a-InGaZnO4 model prepared by cooling at 270 K/ps, O atom (bonded to 1 In and 2 Ga; 2.69 Å from the defect) at an O vacancy holding two H (charge +2; as one H on metal and a hydroxyl; the missing O was bonded to 1 In, 1 Ga and 2 Zn; nearest metals Ga at 1.8 Å, In at 2.1 Å, Zn at 2.4 Å, Zn at 2.5 Å and In at 3.5 Å) | HSE06 on r²SCAN geometries (remark: such values missed their lab check; a learned potential made the glass) | quadrupole coupling C_Q of ¹⁷O: 6.21 MHz
orthorhombic Mo4P3 in Pnma | RPBE//rev-vdW-DF2 (remark: not checked against measurements) | formation energy (from solid Mo and black phosphorus): -0.56 eV/atom
one Mo atom filling a monovacancy 0.3 Å beneath the Ru(10-11) surface | rev-vdW-DF2 (remark: this method missed its lab check on pure metals) | substitution energy (Mo taken from solid Mo, Ru returned to solid Ru): -0.13 eV | segregation energy (from the like site 4.4 Å deep, negative if this site is favored): 0.16 eV
an intermediate of the gas-phase ligand exchange Ni(CH2CHCH2)2 + BH3 → NiH(CH2CHCH2) + BH2CH2CHCH2, singlet, with both the old and the new bonds | ωB97M-V//ωB97X-D3(BJ) (remark: not checked against measurements) | enthalpy at 298 K relative to the separated reactants: -107.5 kJ/mol
OH-terminated m-HfO2(-111) (terminal OH: 2.3 nm⁻², bridging OH: 2.3 nm⁻²), C atom (in C2F3O2; bonded to 2 O and C) of reacted CF3COOH (split into C2F3O2 (on Hf) and H (on O)), adsorbed at an areal density of 0.76/nm² | r²SCAN on r²SCAN+rVV10 geometries (remark: other products may be lower) | Bader charge of C (ground state): 1.77 e
hexagonal HfOsP in P-62m, r2SCAN-optimized geometry | r²SCAN + Boltzmann transport with a constant mean free path (remark: not checked against measurements) | transverse orbital magnetoresistance Δρ/ρ (averaged over three axes, with field times mean free path at 100 T nm): 2.6 % | transverse orbital magnetoresistance Δρ/ρ (averaged over three axes, with field times mean free path at 1000 T nm): 61 % | longitudinal orbital magnetoresistance Δρ/ρ (averaged over three axes, with field times mean free path at 100 T nm): 1.3 % | longitudinal orbital magnetoresistance Δρ/ρ (averaged over three axes, with field times mean free path at 1000 T nm): 28 %
β-Si3N4(0001) surface terminated with 6.0 NH2 and 6.0 NH per nm², band of the scissor of NH2 bonded to Hf and Si (one mode per cell) at the reacting site after the step N-H* + Hf(NMe2)4 → N-Hf(NMe2)3* + HNMe2, cell area 1.5 nm² | PBEsol (remark: not checked against measurements; the product may have lower forms) | infrared intensity (per cell, field normal to the surface): 3.3 km/mol
wurtzite cadmium selenide, N atom occupying a Se lattice site (N_Se) | HSE06 | distance from the N atom to its nearest neighbour, Se (charge +2): 1.85 Å | displacement of the N atom from the lattice site (charge +2): 1.35 Å | distance from the N atom to its nearest neighbour, Cd (charge 0): 2.17 Å | displacement of the N atom from the lattice site (charge 0): 0.46 Å